Computed values

Task: estimate the r2SCAN+D3(BJ) result for the Ga_Cu defect in CuSr2O3 (No. 71) (1 in 5) (remark: doubtful: the average over energy may be far from the value at the Fermi level itself, and can even change the other way).
Answer: density of states N(E) averaged over approximately EF ± 0.4 eV 0.139 states/eV per atom

Q: What does rMS-RPBEl give for the Ga_Al defect (10-fold site) in tau4-Al3FeSi2 (No. 60) (1 in 12)?
A: The density of states N(E) averaged over approximately EF ± 0.4 eV is 0.266 states/eV per atom.

Task: estimate the r2SCAN meta-GGA result for the neutral V_In defect in In3NiPt2La3 (No. 157) (27-atom cell) (remark: doubtful: the average over energy may be far from the value at the Fermi level itself, and can even change the other way).
Answer: density of states N(E) averaged over approximately EF ± 0.4 eV 0.659 states/eV per atom

Q: What does r2SCAN+D3(BJ) give for the Ag_Au defect in AuBe12 (No. 139) (1 in 4)?
A: The density of states N(E) averaged over approximately EF ± 0.4 eV is 0.227 states/eV per atom.